[GGA-PBEsol] Mg2CdSnSe4 (space group Pmm2, no. 25): density of states within about 0.4 eV of the Fermi energy = 0.099 states/eV per atom
[r²SCAN+D3(BJ)] TaSn3SSe7 (space group P3m1, no. 156), (0001) plane strained biaxially by +1%, remaining dimensions unchanged: density of states within about 0.4 eV of the Fermi energy = 0.219 states/eV per atom, strain energy per atom = 2.399 meV per atom, mean in-plane stress (negative in compression) = 1.471 GPa
[AM05] PdNi4Cu4In3 (space group P3m1, no. 156), P = 9 GPa: density of states within about 0.4 eV of the Fermi energy = 0.512 states/eV per atom
[r2SCAN meta-GGA] Sr2Y2CuAgO8 (space group Amm2, no. 38): density of states within about 0.4 eV of the Fermi energy = 0.224 states/eV per atom